With PBEsol on HSE06 geometries, we obtain for Ga on In's site next to interstitial F in bixbyite In2O3 in Ia-3 (charge 0, spin 1/2, on the In site with 6 O at a mean 2.18 Å, about C1 symmetry, nucleus: In with 6 O at 2.13 to 2.24 Å, 4.47 Å from the atom with the most spin) (remark: the isotropic part lacks core polarization) an isotropic ¹¹⁵In hyperfine coupling a of -36.3 MHz and an axial ¹¹⁵In hyperfine coupling b (A∥ = a + 2b) of 4.11 MHz. With HISS, we obtain for near-interfacial O_i defect in an a-ZrO2/a-SiO2 stack (0.4 Å deep in a-ZrO2 from interface 1, 1 O + 1 Zr bonded in charge state +2, 1 Si + 1 Zr bonded in charge state -2) (remark: one site in one model; shallow levels aren't counted; includes a wider rearrangement of the stack) a stable charge with the Fermi level at the VBM of amorphous ZrO2 of 2 e and a stable charge with the Fermi level at the CBM of amorphous ZrO2 of -2 e. Calculations on an O_i center in Mo2C (dimolybdenum carbide) in Pbcn (P_H2O = P_H2 = 1 bar, solid solution only, compounds not considered) with r2SCAN (remark: not checked against measurements; the lowest interstitial has a host atom off its site, which may take a high barrier to reach; in the undisturbed crystal it would dissolve less, bind to vacancies more strongly and perhaps move faster) yield a log10 of the solubility in O atoms per host atom (100 °C) of -27.5, a log10 of the solubility in O atoms per host atom (400 °C) of -16.3 and a log10 of the solubility in O atoms per host atom (800 °C) of -10.9. Calculations on Pt_Ta in a-Ta50N32O18 (averaged over sites) with r2SCAN (remark: not checked against measurements; a learned potential made the glass; only 2 sites gave a value; sites were chosen for an easy hop of the host's atom) yield a binding energy to a neighbouring Ta vacancy (positive if they attract) of 0.00 eV and an activation energy of the vacancy hop relative to Ta's own (barrier difference less binding) of 0.72 eV. Calculations on the reaction Zn-O + NH3 → Zn-NH2 + H-O of one molecule with one Zn-O bond in Zn2SiO4 (amorphous) (typical site, 2.07 Å Zn–O bond between the attacked Zn (bonded to 4 O) and the leaving O (bonded to 1 Si and 3 Zn, at 98°, 113° and 121° to the bond), product side) with r2SCAN+rVV10 (remark: a learned potential made the glass; other bonds change too) yield a Bader charge of the attacked Zn of 1.31 e, a Bader charge of the leaving O of -1.48 e, a Bader charge of the molecule's N of -1.35 e and a Bader charge of the transferred H of 0.66 e. Calculations on a P_i center in Ti2N (dititanium nitride) in P42/mnm (P pushes one N aside and takes its lattice position, P2 atmosphere at 1 bar, barring compound formation) with r2SCAN (remark: not checked against measurements; the lowest interstitial has a host atom off its site, which may take a high barrier to reach; in the undisturbed crystal it would dissolve less, bind to vacancies more strongly and perhaps move faster) yield a log10 of the solubility in P atoms per host atom (400 °C) of -2.2 and a log10 of the solubility in P atoms per host atom (800 °C) of -3.1. Calculations on the protolytic elimination of CH4 from Nb(CH3)3Cl2 + HCOOH to form Nb(HCOO)(CH3)2Cl2 in the gas phase with transition-state theory with Eckart tunneling on PW6B95-D3(BJ)//ωB97X-D3(BJ) (remark: the same calculation in ωB97M-V missed its lab check on rates) yield a log10 of the rate constant in cm³ molecule⁻¹ s⁻¹ (100 °C, high-pressure limit) of -18.1, a log10 of the rate constant in cm³ molecule⁻¹ s⁻¹ (200 °C, high-pressure limit) of -17.6, a log10 of the rate constant in cm³ molecule⁻¹ s⁻¹ (300 °C, high-pressure limit) of -17.2 and a log10 of the rate constant in cm³ molecule⁻¹ s⁻¹ (400 °C, high-pressure limit) of -16.9. With r2SCAN+rVV10, we obtain for Ge(111):H with one H on every top-layer Ge atom, plus 6.4 adsorbed H per nm² (1.25 nm² supercell) (remark: a rebuilt layer, which a real surface needn't reach; this method missed its lab check on level shifts) a highest occupied level of the slab's upper half (relative to vacuum) of -4.59 eV and a lowest unoccupied level of the slab's upper half (relative to vacuum) of -3.65 eV. With r2SCAN ΔSCF, we obtain for Lu on Hf's site next to Si on Hf's site in monoclinic HfO2 in P21/c (charge -1, atom: Lu with 7 O at 2.12 to 2.32 Å, part of the defect) (remark: such values missed their lab check, which had only other elements) a core-level Lu 4d binding-energy shift (relative to Lu on Hf's site at charge -1) of 0.41 eV, an initial-state part of the Lu 4d shift (relative to Lu on Hf's site at charge -1) of 0.37 eV and a final-state (screening) part of the Lu 4d shift (relative to Lu on Hf's site at charge -1) of 0.04 eV. With HISS, we obtain for a vacancy of B in h-BN in P63/mmc (net spin 2 μB at charge -1 and 1 μB at charge -2) (remark: other motions may carry the capture; one vibration describes it poorly; such barriers missed their lab check, and real ones can be far lower) a Marcus capture barrier (electron capture at charge -1) of 0.09 eV. Calculations on a Te_As center in AlAs8Ga7 in F-43m (site 16e of an ordered alloy, 4 Ga neighbours, ⟨d⟩ = 2.46 Å) with DD-RSH-CAM (remark: a further charge may be stable; this method missed its lab check) yield a highest stable charge of 1 e and a lowest stable charge of 0.00 e. Calculations on an O atom (neighbours Zn at 1.90 Å (which has 4 O), Zn at 1.91 Å (4 O), In at 2.09 Å (4 O); 2.4 Å from the defect) at an O vacancy with one H 4.1 Å away (charge 0; as H on metal; the missing O was bonded to 1 In, 1 Ga and 1 Zn; the metals nearest to the vacant site are In at 2.2 Å, Zn at 2.3 Å, In at 2.5 Å, Zn at 2.5 Å and Zn at 3.2 Å) in amorphous InGaZnO4 quenched at 3 K/ps with r2SCAN (remark: not checked against measurements; a learned potential made the glass; the structure isn't a minimum in HSE06; it may ionize in a larger cell; this form is never the stable one in HSE06) yield an isotropic ¹⁷O hyperfine coupling of -49.2 MHz, a principal ¹⁷O hyperfine value (smallest in size) of -42.6 MHz, a principal ¹⁷O hyperfine value (middle in size) of -43.2 MHz and a principal ¹⁷O hyperfine value (largest in size) of -61.9 MHz. Calculations on the reaction Si2H6* + F* → SiH3SiH2* + HF* on Si-terminated IrSi(011) (axes b < a < c) precovered with 5.1 F per nm² (supercell area of 1.57 nm²) with optB88-vdW//rev-vdW-DF2 (remark: the same calculation in rev-vdW-DF2 missed its lab check on clean surfaces' barriers; the barrier may be too high, as the path starts above the reactants' lowest state; the saddle has no imaginary mode on a rigid slab; the clean surface's value is doubtful; DFT didn't follow the whole path) yield an energy of the transition state less that on the clean surface, both relative to the gas of 1.55 eV. Calculations on gaseous W(CO)4(SMe2) (name: tetracarbonyl(dimethyl sulfide)tungsten) with G0W0@ωB97X-D3(BJ)//ωB97X-D3(BJ) (remark: not checked against measurements) yield a binding energy of occupied level 7 (counted from the highest, with levels of like energy grouped) of 13.8 eV, a binding energy of occupied level 8 (counted from the highest, with levels of like energy grouped) of 13.9 eV, a binding energy of occupied level 9 (counted from the highest, with levels of like energy grouped) of 14.2 eV, a binding energy of occupied level 10 (counted from the highest, with levels of like energy grouped) of 14.6 eV, a binding energy of occupied level 11 (counted from the highest, with levels of like energy grouped) of 15.2 eV and a binding energy of occupied level 12 (counted from the highest, with levels of like energy grouped) of 15.3 eV. Calculations on the reaction GaCl3(PEt3)* + PEt3(g) → GaCl3(PEt3)2* at a top Ga atom (originally bonded to 3 O) on bare (010) surface of β-Ga2O3 (1.37 nm² supercell) with RPBE//r2SCAN+rVV10 (remark: not checked against measurements; a state may be metastable; crowded by its periodic images; the surface is metastable, as it has a lower form) yield a reaction energy of the ligand's uptake of 1.68 eV. Calculations on Ga_Si-Ga_Si in alpha-quartz silicon dioxide in P3221 (charge -1, spin 1/2, about C1 symmetry, nucleus: O with 1 Si at 1.59 Å and 1 Ga at 1.78 Å, 2.84 Å from the atom with the most spin) with r2SCAN on HSE06 geometries (remark: in a test radical the isotropic part was over 25% off the all-electron value) yield an isotropic ¹⁷O hyperfine coupling a of -6.87 MHz and an axial ¹⁷O hyperfine coupling b (A∥ = a + 2b) of -6.17 MHz.